Computed values

compound & symmetry & case & theory & remark & result \\
\hline
amorphous oxide of In and Ga in the atomic ratio 2:1 & - & O atom (bonded to 4 In; 3.56 Å from the defect) at an O vacancy (charge +2; the missing O was bonded to 4 In; nearest metals In at 2.3 Å, In at 2.3 Å, In at 2.5 Å, In at 2.7 Å and Ga at 3.8 Å) & HSE06 on r2SCAN geometries & such values missed their lab check; a learned potential made the glass & ¹⁷O QCC (C_Q) 2.94 MHz \\
Al(hfac)(CH3) adsorbed on Rh(100) & - & hfac: hexafluoroacetylacetonate & rev-vdW-DF2 & - & adsorbate net charge from Bader charge analysis -0.16 e; adsorption-induced work function shift Δφ for a surface area of 1.82 nm² per adsorbate 0.03 eV; highest adsorbate normal-mode frequency (harmonic approximation) 3082 cm⁻¹ \\
wurtzite GaN & P63mc & B on Ga's site next to Fe on Ga's site, charge 0, spin 5/2, about C1 symmetry, nucleus: Ga with 4 N at 1.95 to 1.96 Å, 3.24 Å from the atom with the most spin & r2SCAN on HSE06 geometries & the isotropic part lacks core polarization; in a test radical the isotropic part was over 25% off the all-electron value & Fermi contact term for ⁶⁹Ga 6.91 MHz; ⁶⁹Ga anisotropic hyperfine parameter b (A∥ = a + 2b) 1.01 MHz \\
amorphous oxide of Ga and Zn in the atomic ratio 2:1 & - & Ga atom (bonded to 4 O at 1.82 to 1.87 Å), undefected host, quenched structure no. 3 & r²SCAN & such values missed their lab check; a learned potential made the glass & ⁷¹Ga NMR quadrupolar coupling parameter C_Q -11.3 MHz; electric-field-gradient (EFG) asymmetry η 0.38 \\
O interstitial near the amorphous HfO2/amorphous InGa3Zn2O8 interface & - & a-HfO2, 2.5 Å from interface 1, neighbours 2 Hf + 1 O at q = +2, 3 Hf + 1 Zn at q = -2 & TASK & one site in one model; a metastable level in HSE06; the defect moves or rebonds away from this site; the same calculation in HSE06 missed its lab check & Et − Ev (0/-1), a-InGa3Zn2O8 1.82 eV \\
amorphous In-Ga-Zn oxide (In:Ga:Zn = 4:1:1) & - & In atom (bonded to 6 O at 2.08 to 2.54 Å), defect-free, quenched sample 7 & HSE06 on r2SCAN geometries & such values missed their lab check, which had only other elements; a learned potential made the glass & ¹¹⁵In C_Q 214 MHz \\
CdTe & - & Na_Cd-H_i pair, charge 0, atom: Te with 1 H at 1.66 Å and 3 Cd at 2.92 Å, 1.7 Å from the defect & PBEsol ΔSCF on r2SCAN geometries & such values missed their lab check, which had only other elements & Te 3d core-level binding energy shift from the defect-free crystal 0.82 eV \\
niobium in place of an titanium atom in amorphous Ti47N33O20 & - & arithmetic mean over sites & RPBE on r2SCAN geometries & not checked against measurements; a learned potential made the glass; sites were chosen for an easy hop of the host's atom & binding energy to a neighboring Ti vacancy (positive = attractive) -0.05 eV; energy barrier for hopping into an adjacent Ti vacancy 1.17 eV; activation energy of the vacancy hop relative to that of Ti itself (difference in barriers minus vacancy binding) 0.28 eV \\
gas-phase abstraction reaction between Cu(Me-amd) and chlorine atoms producing Cu(CH3NC(CH3)NCH2) plus HCl & - & Me-amd: N,N'-dimethylacetamidinate & PBE0-D3(BJ)//ωB97X-D3(BJ) & the same calculation in ωB97M-V missed its lab check on activation energies; the saddle lies below the separated products & ΔH‡(298 K) relative to separated reactants on the doublet surface -149.6 kJ mol⁻¹ \\
α-cristobalite SiO2(101) with 4.9 single silanols per nm² & - & surface O atom (bonded to H and Si, and to Ga of the adsorbate; donating an H bond to O; 0.1 Å below the adsorbate-free surface's top heavy atom) beside the adsorbed product of the step O-GaCl2* + H → O-GaCl* + HCl (earlier: GaCl3 monomer binds at O-H and loses Cl as HCl), coverage 0.61 per nm² & r2SCAN ΔSCF on r2SCAN+rVV10 geometries & its lab check passed, but had no case like this; the product may have lower forms & O 1s binding energy (referenced to the vacuum level of the adsorbate-free surface, calibrated to one measured line) 539.44 eV; O 1s binding energy shift relative to the substrate peak 1.46 eV; initial-state contribution to the O 1s core-level shift relative to the substrate peak 1.43 eV; core-hole screening contribution to the O 1s BE shift relative to the substrate signal 0.03 eV \\
amorphous Al2O3 with an amorphous ZrO2 overlayer & - & Zr atom (bonded to 6 O at 2.07 to 2.61 Å; 2.2 Å from the defect's centre; 1.6 Å into the amorphous ZrO2 from the interface) at an O vacancy (charge +1; spin moment 1 μB; 1.8 Å into the amorphous ZrO2 from the interface) in a stack & HSE & one small model of the interface & ground-state IAO charge of Zr 1.34 e \\
ferroelectric orthorhombic HfO2 & - & Zr_Hf-Zr_Hf pair, charge -1, spin 1/2, about C1 symmetry, nucleus: Hf with 7 O at 2.05 to 2.21 Å, 3.4 Å from the atom with the most spin & DD-PBE0 on HSE06 geometries & hardly checked against measurements for such a metal; the electron may be partly the host's own; the isotropic part lacks core polarization & isotropic hyperfine coupling constant of ¹⁷⁷Hf -4.61 MHz; ¹⁷⁷Hf anisotropic hyperfine parameter b (A∥ = a + 2b) 0.86 MHz \\
SiO2/Si0.75Ge0.25(001) interface with the Si0.75Ge0.25 strained to Si & - & Si dangling bond (backed by two Si and one Ge, a model of the Pb1 centre) near the interface, 1.0 Å into the Si0.75Ge0.25 from interface 1, total charge 0, reaction: Si• + NH3 → Si-NH2 + H & LC-ωPBE + transition-state theory with a kT/h prefactor & one path at one site in one model; the bonds that change differ from those named; the released atom ends up bonded, not free; not checked against measurements & log10(kf/s⁻¹) with zero-point energy correction at 125 °C -8.5; log10(kf/s⁻¹) with zero-point energy correction at 400 °C 0.5 \\
gas-phase abstraction Pt(acac)2 + O → Pt(CH3C(O)CHC(CH2)O)(acac) + OH & - & acac: acetylacetonate & transition-state theory with Eckart tunneling on ωB97M-V//ωB97X-D3(BJ) & not checked against measurements & log10 k_HPL at 100 °C (k in cm³/molecule/s) -14.0; log10 k_HPL at 200 °C (k in cm³/molecule/s) -13.6; log10 k_HPL at 300 °C (k in cm³/molecule/s) -13.2; log10 k_HPL at 400 °C (k in cm³/molecule/s) -12.9 \\
GaP & - & Zn_Ga-V_Ga pair, in the lowest-lying minimum on its diffusion path & GGA-PBEsol & the pair may not be bound; a rival form or path lies close; not checked against measurements & relaxation volume in charge state -4 with the Fermi level at the valence band maximum -16.2 Å3; Ω_rel for q = -4 with EF at the conduction-band minimum -2.6 Å3 \\
the reaction AlH(N(CH3)2)* → Al(N(CH3)2)* + H* on Al-terminated Ni2Al3(10-11) & - & - & harmonic transition-state theory on rev-vdW-DF2 & this method missed its lab check on barriers; an earlier saddle may be higher & log₁₀ of the forward rate constant kf (s⁻¹) at 200 °C 7.8; log₁₀ of the forward rate constant kf (s⁻¹) at 300 °C 8.7; log₁₀ of the forward rate constant kf (s⁻¹) at 400 °C 9.4; log10 kb (s⁻¹ per site, unit coverages) at 300 °C 9.4 \\
the gas-phase protolysis WOCl3F + HCl → WOCl4 + HF & - & - & transition-state theory with Eckart tunneling on PW6B95-D3(BJ)//ωB97X-D3(BJ) & the same calculation in ωB97M-V missed its lab check on rates & log10 k_HPL at 100 °C (k in cm³/molecule/s) -20.6; log10 k_HPL at 200 °C (k in cm³/molecule/s) -19.1; log10 k_HPL at 300 °C (k in cm³/molecule/s) -18.2; log10 k_HPL at 400 °C (k in cm³/molecule/s) -17.5 \\
NTi2 & P42/mnm & brittle cleavage parallel to the (100) crystallographic plane, anti-rutile-type structure, cut between atomic planes 0.46 Å apart, with Ti outermost on both sides & r²SCAN & not checked against measurements; r2SCAN probably overstates the clean faces' magnetism & relaxed work of separation W_sep in the 1×1 surface cell (both surfaces combined) 5.82 J/m²; ideal work of separation W_sep to create two unrelaxed surfaces 6.47 J/m²; theoretical cohesive strength for rigid-block separation 37.4 GPa; opening displacement at peak traction 0.6 Å; unrelaxed work of separation per bond broken 3.01 eV \\
a-Ru48W12C40 & - & structure obtained by quenching the liquid & LDA on PBEsol geometries & some light atoms bonded to each other; a learned potential made the glass & density of states at the Fermi level 0.58 states/(eV atom) \\
amorphous In2O3 & - & O atom (bonded to 3 In; 3.31 Å from the defect) (the lower in coupling of 2 such) at interstitial H (charge +1; as a hydroxyl; nearest metals In at 2.7 Å, In at 2.7 Å, In at 2.7 Å, In at 3.2 Å and In at 3.8 Å) & r²SCAN & such values missed their lab check; a learned potential made the glass; the structure isn't a minimum in HSE06; the sign means little, as η is near 1 & ¹⁷O QCC (C_Q) 3.91 MHz; electric-field-gradient (EFG) asymmetry η 0.93 \\
[Mn(C4H5O6)(H2O)4]⁺ dissolved in water & - & octahedral, sextet, ligand bound by 1 alcohol OH and 1 carboxyl O, protonated at alcohol O, carboxyl O and coordinated alcohol O; ligand, in any protonation state: L-tartrate & B3LYP-D4/C-PCM with no outer waters & - & max. harmonic vib. freq. 3832 cm⁻¹ \\
reaction Ru(chd)(CO)3(g) + 1/2 O2(g) → Ru(s) + C6H6(g) + 3 CO(g) + H2O(g) & - & chd: 1,3-cyclohexadiene & optB88-vdW//rev-vdW-DF2 & this method missed its lab check, putting depositions too far uphill & reaction energy (electronic) 0.09 eV; Gibbs free energy change at 200 °C for gaseous reactants and products each at 1 bar -2.51 eV; Gibbs free energy change at 300 °C for gaseous reactants and products each at 1 bar -3.01 eV; Gibbs free energy change at 400 °C for gaseous reactants and products each at 1 bar -3.51 eV \\
interstitial Rh in amorphous As2Se3 & - & 0 charge state, average over supercells & r²SCAN & not checked against measurements; a learned potential made the glass; a lower path may be missing; the guest binds to a flaw of the glass in some cells & Em (10 Å, from lowest-energy site) 1.91 eV \\
the aqueous oxidation of the Si-Si bond of SiH(OH)2-SiH3 (a cluster model of silicon) by H2O2 with NH3 & - & 3 further explicit waters, etchant at 1 mol/L, its parts already together, multistep oxidation & ωB97M-V/C-PCM//B3LYP-D4 & this method missed its lab check & activation free energy at 25 °C (largest rise from the reactants or any earlier minimum) 46.7 kJ mol⁻¹; per-bond log10 TST rate (rate in s⁻¹) for 1 M preassociated etchant at T = 25 °C 4.6 \\